compound & space group & theory & result \\
\hline
orthorhombic Sr2YFeO5 & Cmc21 & r2SCAN+U & rms displacement along one axis at 298 K (Sr) 0.084 Å; rms displacement along one axis at 298 K (Y) 0.070 Å; rms displacement along one axis at 298 K (Fe) 0.073 Å; rms displacement along one axis at 298 K (O) 0.088 Å \\
cubic ZnTe & F-43m & r2SCAN+rVV10 & rms displacement along one axis at 298 K (Zn) 0.122 Å; rms displacement along one axis at 298 K (Te) 0.103 Å \\
tetragonal Fe2GeO4 & I41/a & r2SCAN+U & rms displacement along one axis at 298 K (Fe) 0.071 Å; rms displacement along one axis at 298 K (Ge) 0.061 Å; rms displacement along one axis at 298 K (O) 0.076 Å \\
L21 Co2FeGe & - & DFT-r2SCAN & rms displacement along one axis at 298 K (Co) 0.063 Å; rms displacement along one axis at 298 K (Fe) 0.062 Å; rms displacement along one axis at 298 K (Ge) 0.063 Å \\
rhombohedral ordered ZnSe0.8S0.2 & R3m & DFT-r2SCAN & rms displacement along one axis at 298 K (Zn) 0.111 Å; rms displacement along one axis at 298 K (Se) 0.096 Å; rms displacement along one axis at 298 K (S) 0.093 Å \\
hexagonal WC & P-6m2 & DFT-r2SCAN & rms displacement along one axis at 298 K (W) 0.035 Å; rms displacement along one axis at 298 K (C) 0.053 Å \\
triclinic LaBN2 & P-1 & DFT-r2SCAN & rms displacement along one axis at 298 K (La) 0.071 Å; rms displacement along one axis at 298 K (B) 0.071 Å; rms displacement along one axis at 298 K (N) 0.082 Å \\
orthorhombic Rb3AuGe4 & Pmmn & DFT-r2SCAN & rms displacement along one axis at 298 K (Rb) 0.197 Å; rms displacement along one axis at 298 K (Au) 0.139 Å; rms displacement along one axis at 298 K (Ge) 0.148 Å \\
orthorhombic Ba2WO5 & Pnma & DFT-r2SCAN & rms displacement along one axis at 298 K (Ba) 0.092 Å; rms displacement along one axis at 298 K (W) 0.069 Å; rms displacement along one axis at 298 K (O) 0.104 Å \\
trigonal BiTiSbO6 & P312 & DFT-r2SCAN & rms displacement along one axis at 298 K (Bi) 0.089 Å; rms displacement along one axis at 298 K (Ti) 0.077 Å; rms displacement along one axis at 298 K (Sb) 0.064 Å; rms displacement along one axis at 298 K (O) 0.085 Å \\
rhombohedral Li4RuH6 & R-3c & DFT-r2SCAN & rms displacement along one axis at 298 K (Li) 0.153 Å; rms displacement along one axis at 298 K (Ru) 0.088 Å; rms displacement along one axis at 298 K (H) 0.171 Å \\
cubic Ba2PdZrO6 & Fm-3m & DFT-r2SCAN & rms displacement along one axis at 298 K (Ba) 0.073 Å; rms displacement along one axis at 298 K (Pd) 0.046 Å; rms displacement along one axis at 298 K (Zr) 0.055 Å; rms displacement along one axis at 298 K (O) 0.081 Å \\
PbBAsO5 & P31 & DFT-r2SCAN & rms displacement along one axis at 298 K (Pb) 0.106 Å; rms displacement along one axis at 298 K (B) 0.082 Å; rms displacement along one axis at 298 K (As) 0.080 Å; rms displacement along one axis at 298 K (O) 0.116 Å \\
orthorhombic Fe3(BO3)2 & Pnnm & r2SCAN+U & rms displacement along one axis at 298 K (Fe) 0.079 Å; rms displacement along one axis at 298 K (B) 0.073 Å; rms displacement along one axis at 298 K (O) 0.081 Å \\
RbCl & Pm-3m & r2SCAN+rVV10 & rms displacement along one axis at 298 K (Rb) 0.144 Å; rms displacement along one axis at 298 K (Cl) 0.138 Å \\
orthorhombic Ca(N3)2 & Fddd & DFT-r2SCAN & rms displacement along one axis at 298 K (Ca) 0.096 Å; rms displacement along one axis at 298 K (N) 0.119 Å \\
BaMg5Si3 & Cmcm & DFT-r2SCAN & rms displacement along one axis at 298 K (Ba) 0.124 Å; rms displacement along one axis at 298 K (Mg) 0.114 Å; rms displacement along one axis at 298 K (Si) 0.101 Å \\
trigonal HgAsO3 & P-31m & DFT-r2SCAN & rms displacement along one axis at 298 K (Hg) 0.144 Å; rms displacement along one axis at 298 K (As) 0.070 Å; rms displacement along one axis at 298 K (O) 0.083 Å \\
tetragonal Ag6GeO4(SO4) & I41/amd & DFT-r2SCAN & rms displacement along one axis at 298 K (Ag) 0.117 Å; rms displacement along one axis at 298 K (Ge) 0.088 Å; rms displacement along one axis at 298 K (S) 0.095 Å; rms displacement along one axis at 298 K (O) 0.122 Å \\
BaB4Se7 & Pmn21 & DFT-r2SCAN & rms displacement along one axis at 298 K (Ba) 0.112 Å; rms displacement along one axis at 298 K (B) 0.084 Å; rms displacement along one axis at 298 K (Se) 0.082 Å \\
C1b MnNiSb & - & DFT-r2SCAN & rms displacement along one axis at 298 K (Mn) 0.081 Å; rms displacement along one axis at 298 K (Ni) 0.075 Å; rms displacement along one axis at 298 K (Sb) 0.070 Å \\
rhombohedral YCu3S3 & R-3 & DFT-r2SCAN & rms displacement along one axis at 298 K (Y) 0.083 Å; rms displacement along one axis at 298 K (Cu) 0.124 Å; rms displacement along one axis at 298 K (S) 0.089 Å \\
hR24-WB3 & - & DFT-r2SCAN & rms displacement along one axis at 298 K (W) 0.040 Å; rms displacement along one axis at 298 K (B) 0.057 Å \\
HfZrO4 & P21/c & DFT-r2SCAN & rms displacement along one axis at 298 K (Hf) 0.061 Å; rms displacement along one axis at 298 K (Zr) 0.064 Å; rms displacement along one axis at 298 K (O) 0.076 Å \\
tetragonal SrHBr & P4/nmm & DFT-r2SCAN & rms displacement along one axis at 298 K (Sr) 0.105 Å; rms displacement along one axis at 298 K (H) 0.160 Å; rms displacement along one axis at 298 K (Br) 0.117 Å \\
tetragonal ordered Ba0.75Sr0.25F2 & I4/mmm & DFT-r2SCAN & rms displacement along one axis at 298 K (Ba) 0.089 Å; rms displacement along one axis at 298 K (Sr) 0.089 Å; rms displacement along one axis at 298 K (F) 0.111 Å \\
trigonal BaSr2MgSi2O8 & P-3m1 & DFT-r2SCAN & rms displacement along one axis at 298 K (Ba) 0.095 Å; rms displacement along one axis at 298 K (Sr) 0.078 Å; rms displacement along one axis at 298 K (Mg) 0.070 Å; rms displacement along one axis at 298 K (Si) 0.062 Å; rms displacement along one axis at 298 K (O) 0.097 Å \\
cubic ZnMn2S4 & Fd-3m & DFT-r2SCAN & rms displacement along one axis at 298 K (Zn) 0.104 Å; rms displacement along one axis at 298 K (Mn) 0.094 Å; rms displacement along one axis at 298 K (S) 0.100 Å \\
rhombohedral CaBi(BO3)2 & R-3 & DFT-r2SCAN & rms displacement along one axis at 298 K (Ca) 0.083 Å; rms displacement along one axis at 298 K (Bi) 0.071 Å; rms displacement along one axis at 298 K (B) 0.081 Å; rms displacement along one axis at 298 K (O) 0.100 Å \\
monoclinic Ba2SrCaO4 & P2/m & DFT-r2SCAN & rms displacement along one axis at 298 K (Ba) 0.090 Å; rms displacement along one axis at 298 K (Sr) 0.081 Å; rms displacement along one axis at 298 K (Ca) 0.100 Å; rms displacement along one axis at 298 K (O) 0.104 Å \\
orthorhombic BaPd & Cmcm & DFT-r2SCAN & rms displacement along one axis at 298 K (Ba) 0.126 Å; rms displacement along one axis at 298 K (Pd) 0.144 Å \\
orthorhombic Cu2NiSiS4 & Fmm2 & DFT-r2SCAN & rms displacement along one axis at 298 K (Cu) 0.113 Å; rms displacement along one axis at 298 K (Ni) 0.098 Å; rms displacement along one axis at 298 K (Si) 0.083 Å; rms displacement along one axis at 298 K (S) 0.088 Å \\